Calculated properties

Q: What does r2SCAN+rVV10 give for monoclinic ScTm₂Tl₃Te₆ (C2/m, #12)?
A: The electron density-of-states effective mass is 3.7 mₑ, the effective density of states in the conduction band at room temperature is 1.8e+20 cm^-3, the gap to the next-higher conduction band is 0.11 eV, the m_h is 0.21 mₑ, the m_h* (DOS) is 0.22 mₑ and the valence band effective density of states N_v at room temperature is 2.5e+18 cm^-3.

Q: What does r²SCAN give for TlBa2InO5 (Ima2)?
A: The electron density-of-states effective mass is 0.29 mₑ, the effective density of states in the conduction band at room temperature is 3.8e+18 cm^-3, the gap to the next-higher conduction band is 1.66 eV, the m_h is 0.73 mₑ, the m_h* (DOS) is 1.8 mₑ and the valence band effective density of states N_v at room temperature is 6e+19 cm^-3.

Task: estimate the r²SCAN result for trigonal TaTiBiO₆ (P3̄1c, #163).
Answer: electron density-of-states effective mass 2.4 mₑ, effective density of states in the conduction band at room temperature 9.6e+19 cm^-3, gap to the next-higher conduction band 0.15 eV, m_h 0.57 mₑ, m_h* (DOS) 0.56 mₑ and valence band effective density of states N_v at room temperature 1.1e+19 cm^-3

Task: estimate the r²SCAN result for rhombohedral CdMg₃Cs₄F₁₂ (R3̄m, #166).
Answer: electron density-of-states effective mass 0.78 mₑ, effective density of states in the conduction band at room temperature 1.7e+19 cm^-3, gap to the next-higher conduction band 2.25 eV, m_h 18 mₑ, m_h* (DOS) 22 mₑ and valence band effective density of states N_v at room temperature 2.6e+21 cm^-3

Task: estimate the r2SCAN+rVV10 result for tetragonal InKI₂ (P4/mmm, #123).
Answer: electron density-of-states effective mass 0.55 mₑ, effective density of states in the conduction band at room temperature 1e+19 cm^-3, gap to the next-higher conduction band 0.28 eV, m_h 0.27 mₑ, m_h* (DOS) 0.40 mₑ and valence band effective density of states N_v at room temperature 6.4e+18 cm^-3

Q: What does r²SCAN give for trigonal Mo₂TlCs₃O₈ (P3̄m1, #164)?
A: The electron density-of-states effective mass is 11 mₑ, the effective density of states in the conduction band at room temperature is 9.5e+20 cm^-3, the gap to the next-higher conduction band is 0.00 eV, the m_h is 4.4 mₑ, the m_h* (DOS) is 5.9 mₑ and the valence band effective density of states N_v at room temperature is 3.6e+20 cm^-3.

Q: What does r²SCAN give for orthorhombic LaCmS₃ (Pnma, #62)?
A: The electron density-of-states effective mass is 0.48 mₑ, the effective density of states in the conduction band at room temperature is 8.5e+18 cm^-3, the splitting between the lowest CB and the next like-spin CB is 0.41 eV, the m_h is 1.1 mₑ, the m_h* (DOS) is 2.3 mₑ and the valence band effective density of states N_v at room temperature is 9e+19 cm^-3.

Q: What does r²SCAN give for orthorhombic Al₂CaS₄ (Pnma, #62)?
A: The electron density-of-states effective mass is 1.5 mₑ, the effective density of states in the conduction band at room temperature is 4.8e+19 cm^-3, the gap to the next-higher conduction band is 0.00 eV, the m_h is 0.95 mₑ, the m_h* (DOS) is 1.2 mₑ and the valence band effective density of states N_v at room temperature is 3.5e+19 cm^-3.

Task: estimate the r²SCAN result for monoclinic ZnCa₂AsN (P2₁/m, #11).
Answer: electron density-of-states effective mass 2.6 mₑ, effective density of states in the conduction band at room temperature 1e+20 cm^-3, gap to the next-higher conduction band 0.00 eV, m_h 0.28 mₑ, m_h* (DOS) 0.53 mₑ and valence band effective density of states N_v at room temperature 9.7e+18 cm^-3

Task: estimate the r²SCAN result for α-Hf₂O₉P₂.
Answer: electron density-of-states effective mass 3.5 mₑ, effective density of states in the conduction band at room temperature 1.6e+20 cm^-3, gap to the next-higher conduction band 0.16 eV, m_h 4.2 mₑ, m_h* (DOS) 6.8 mₑ and valence band effective density of states N_v at room temperature 4.4e+20 cm^-3

Task: estimate the r2SCAN+U+rVV10 result for triclinic CoN₄H₁₀S₂O₈ (P1̄, #2).
Answer: electron density-of-states effective mass 30 mₑ, effective density of states in the conduction band at room temperature 4.1e+21 cm^-3, splitting between the lowest CB and the next like-spin CB 0.91 eV, m_h 5.0 mₑ, m_h* (DOS) 4.8 mₑ and valence band effective density of states N_v at room temperature 2.6e+20 cm^-3

Task: estimate the r2SCAN+rVV10 result for C14H22N8O12 (P-1).
Answer: electron density-of-states effective mass 7.7 mₑ, effective density of states in the conduction band at room temperature 5.3e+20 cm^-3, gap to the next-higher conduction band 0.07 eV, m_h 43 mₑ, m_h* (DOS) 16 mₑ and valence band effective density of states N_v at room temperature 1.7e+21 cm^-3